We ran a learned potential, on slabs that it relaxed and DFT didn't on RbNiO2 in C2/m, monoclinic and found that its average surface energy of the equilibrium crystal shape from slabs relaxed with a machine-learned potential rather than DFT is 0.37 J/m², its surface area share of the dominant form in the equilibrium morphology (slabs relaxed by ML potential, not DFT) is 62 %, its flatness of the Wulff construction from slabs optimized with a machine-learned interatomic potential and not with DFT is 1.68, its elongation of the Wulff polyhedron based on surface slabs relaxed by a machine-learned force field instead of DFT is 2.52 and its equilibrium morphology sphericity (slabs optimised by ML potential, not by DFT) is 0.76.

When potassium tetratitanate in C2/m, monoclinic is calculated with a learned potential, on slabs that it relaxed and DFT didn't, the average surface energy of the equilibrium crystal shape from slabs relaxed with a machine-learned potential rather than DFT is 0.63 J/m², the surface area share of the dominant form in the equilibrium morphology (slabs relaxed by ML potential, not DFT) is 43 %, the flatness of the Wulff construction from slabs optimized with a machine-learned interatomic potential and not with DFT is 1.63, the elongation of the Wulff polyhedron based on surface slabs relaxed by a machine-learned force field instead of DFT is 1.3 and the equilibrium morphology sphericity (slabs optimised by ML potential, not by DFT) is 0.80.

We ran a learned potential, on slabs that it relaxed and DFT didn't on CaNi4B in P6/mmm (face: (0 0 1)) and found that its average surface energy of the equilibrium crystal shape from slabs relaxed with a machine-learned potential rather than DFT is 1.99 J/m², its surface area share of the dominant form in the equilibrium morphology (slabs relaxed by ML potential, not DFT) is 37 %, its flatness of the Wulff construction from slabs optimized with a machine-learned interatomic potential and not with DFT is 1, its elongation of the Wulff polyhedron based on surface slabs relaxed by a machine-learned force field instead of DFT is 1, its equilibrium morphology sphericity (slabs optimised by ML potential, not by DFT) is 0.97 and its A({001})/A_total in the Wulff construction (slabs relaxed by MLIP only, not DFT) is 10 %.

We ran a learned potential, on slabs that it relaxed and DFT didn't on Y3Zr3AuBi2 in P-62m (face: (0 0 1)) and found that its average surface energy of the equilibrium crystal shape from slabs relaxed with a machine-learned potential rather than DFT is 1.36 J/m², its surface area share of the dominant form in the equilibrium morphology (slabs relaxed by ML potential, not DFT) is 42 %, its flatness of the Wulff construction from slabs optimized with a machine-learned interatomic potential and not with DFT is 1, its elongation of the Wulff polyhedron based on surface slabs relaxed by a machine-learned force field instead of DFT is 1.15, its equilibrium morphology sphericity (slabs optimised by ML potential, not by DFT) is 0.96 and its A({001})/A_total in the Wulff construction (slabs relaxed by MLIP only, not DFT) is 2 %.

We ran a learned potential, on slabs that it relaxed and DFT didn't on diyttrium carbide electride in R-3m, rhombohedral and found that its average surface energy of the equilibrium crystal shape from slabs relaxed with a machine-learned potential rather than DFT is 1.12 J/m², its surface area share of the dominant form in the equilibrium morphology (slabs relaxed by ML potential, not DFT) is 69 %, its flatness of the Wulff construction from slabs optimized with a machine-learned interatomic potential and not with DFT is 1.33, its elongation of the Wulff polyhedron based on surface slabs relaxed by a machine-learned force field instead of DFT is 1 and its equilibrium morphology sphericity (slabs optimised by ML potential, not by DFT) is 0.87.

We ran a learned potential, on slabs that it relaxed and DFT didn't on Fe5Te4 in I4/m, tetragonal and found that its average surface energy of the equilibrium crystal shape from slabs relaxed with a machine-learned potential rather than DFT is 0.46 J/m², its surface area share of the dominant form in the equilibrium morphology (slabs relaxed by ML potential, not DFT) is 69 %, its flatness of the Wulff construction from slabs optimized with a machine-learned interatomic potential and not with DFT is 1, its elongation of the Wulff polyhedron based on surface slabs relaxed by a machine-learned force field instead of DFT is 2.53 and its equilibrium morphology sphericity (slabs optimised by ML potential, not by DFT) is 0.81.

We ran a learned potential, on slabs that it relaxed and DFT didn't on KNiO2 in C2/m, monoclinic and found that its average surface energy of the equilibrium crystal shape from slabs relaxed with a machine-learned potential rather than DFT is 0.42 J/m², its surface area share of the dominant form in the equilibrium morphology (slabs relaxed by ML potential, not DFT) is 63 %, its flatness of the Wulff construction from slabs optimized with a machine-learned interatomic potential and not with DFT is 1.78, its elongation of the Wulff polyhedron based on surface slabs relaxed by a machine-learned force field instead of DFT is 2.49 and its equilibrium morphology sphericity (slabs optimised by ML potential, not by DFT) is 0.75.

When indium phosphide in Pa-3, cubic is calculated with a learned potential, on slabs that it relaxed and DFT didn't, the average surface energy of the equilibrium crystal shape from slabs relaxed with a machine-learned potential rather than DFT is 0.84 J/m², the surface area share of the dominant form in the equilibrium morphology (slabs relaxed by ML potential, not DFT) is 44 %, the flatness of the Wulff construction from slabs optimized with a machine-learned interatomic potential and not with DFT is 1, the elongation of the Wulff polyhedron based on surface slabs relaxed by a machine-learned force field instead of DFT is 1 and the equilibrium morphology sphericity (slabs optimised by ML potential, not by DFT) is 0.98.

We ran a learned potential, on slabs that it relaxed and DFT didn't on BiAs3O6 in P21212, orthorhombic and found that its average surface energy of the equilibrium crystal shape from slabs relaxed with a machine-learned potential rather than DFT is 0.26 J/m², its surface area share of the dominant form in the equilibrium morphology (slabs relaxed by ML potential, not DFT) is 52 %, its flatness of the Wulff construction from slabs optimized with a machine-learned interatomic potential and not with DFT is 1.21, its elongation of the Wulff polyhedron based on surface slabs relaxed by a machine-learned force field instead of DFT is 2.2 and its equilibrium morphology sphericity (slabs optimised by ML potential, not by DFT) is 0.81.

We ran a learned potential, on slabs that it relaxed and DFT didn't on Ni2GeO4 in Fd-3m and found that its average surface energy of the equilibrium crystal shape from slabs relaxed with a machine-learned potential rather than DFT is 1.97 J/m², its surface area share of the dominant form in the equilibrium morphology (slabs relaxed by ML potential, not DFT) is 39 %, its flatness of the Wulff construction from slabs optimized with a machine-learned interatomic potential and not with DFT is 1, its elongation of the Wulff polyhedron based on surface slabs relaxed by a machine-learned force field instead of DFT is 1 and its equilibrium morphology sphericity (slabs optimised by ML potential, not by DFT) is 0.95.

We ran a learned potential, on slabs that it relaxed and DFT didn't on KBa2AlO4 in Pnma, orthorhombic and found that its average surface energy of the equilibrium crystal shape from slabs relaxed with a machine-learned potential rather than DFT is 0.62 J/m², its surface area share of the dominant form in the equilibrium morphology (slabs relaxed by ML potential, not DFT) is 96 %, its flatness of the Wulff construction from slabs optimized with a machine-learned interatomic potential and not with DFT is 1.02, its elongation of the Wulff polyhedron based on surface slabs relaxed by a machine-learned force field instead of DFT is 1.09 and its equilibrium morphology sphericity (slabs optimised by ML potential, not by DFT) is 0.86.

When Ti4AlPbC2 in P63/mmc, hexagonal (face: (0 0 1)) is calculated with a learned potential, on slabs that it relaxed and DFT didn't, the average surface energy of the equilibrium crystal shape from slabs relaxed with a machine-learned potential rather than DFT is 1.92 J/m², the surface area share of the dominant form in the equilibrium morphology (slabs relaxed by ML potential, not DFT) is 32 %, the flatness of the Wulff construction from slabs optimized with a machine-learned interatomic potential and not with DFT is 1.17, the elongation of the Wulff polyhedron based on surface slabs relaxed by a machine-learned force field instead of DFT is 1, the equilibrium morphology sphericity (slabs optimised by ML potential, not by DFT) is 0.92 and the A({001})/A_total in the Wulff construction (slabs relaxed by MLIP only, not DFT) is 28 %.

We ran a learned potential, on slabs that it relaxed and DFT didn't on PbS2 in I4/mcm and found that its average surface energy of the equilibrium crystal shape from slabs relaxed with a machine-learned potential rather than DFT is 0.45 J/m², its surface area share of the dominant form in the equilibrium morphology (slabs relaxed by ML potential, not DFT) is 63 %, its flatness of the Wulff construction from slabs optimized with a machine-learned interatomic potential and not with DFT is 1.27, its elongation of the Wulff polyhedron based on surface slabs relaxed by a machine-learned force field instead of DFT is 1 and its equilibrium morphology sphericity (slabs optimised by ML potential, not by DFT) is 0.93.

When SrRu8O20 in P-421m, tetragonal is calculated with a learned potential, on slabs that it relaxed and DFT didn't, the average surface energy of the equilibrium crystal shape from slabs relaxed with a machine-learned potential rather than DFT is 1.00 J/m², the surface area share of the dominant form in the equilibrium morphology (slabs relaxed by ML potential, not DFT) is 36 %, the flatness of the Wulff construction from slabs optimized with a machine-learned interatomic potential and not with DFT is 1, the elongation of the Wulff polyhedron based on surface slabs relaxed by a machine-learned force field instead of DFT is 1.63 and the equilibrium morphology sphericity (slabs optimised by ML potential, not by DFT) is 0.92.

We ran a learned potential, on slabs that it relaxed and DFT didn't on Ta10Te5Se13 in Cm, monoclinic and found that its average surface energy of the equilibrium crystal shape from slabs relaxed with a machine-learned potential rather than DFT is 0.70 J/m², its surface area share of the dominant form in the equilibrium morphology (slabs relaxed by ML potential, not DFT) is 41 %, its flatness of the Wulff construction from slabs optimized with a machine-learned interatomic potential and not with DFT is 2.17, its elongation of the Wulff polyhedron based on surface slabs relaxed by a machine-learned force field instead of DFT is 1.02 and its equilibrium morphology sphericity (slabs optimised by ML potential, not by DFT) is 0.84.

We ran a learned potential, on slabs that it relaxed and DFT didn't on Zr2InCBi in P-3m1 and found that its average surface energy of the equilibrium crystal shape from slabs relaxed with a machine-learned potential rather than DFT is 0.46 J/m², its surface area share of the dominant form in the equilibrium morphology (slabs relaxed by ML potential, not DFT) is 77 %, its flatness of the Wulff construction from slabs optimized with a machine-learned interatomic potential and not with DFT is 6.63, its elongation of the Wulff polyhedron based on surface slabs relaxed by a machine-learned force field instead of DFT is 1 and its equilibrium morphology sphericity (slabs optimised by ML potential, not by DFT) is 0.53.